r²SCAN+rVV10 predicts that Rb2PdCr2Te4 (rubidium palladium chromium telluride) (Pm) has a calculated band gap of 0.0 eV.

DFT (r2SCAN) predicts that Be6MgC2N2 (P-4m2) has a calculated density of 2.59 g cm⁻³, an E_hull (compound itself excluded from the hull) of 41 meV per atom and a cohesive energy of 5.15 eV/atom.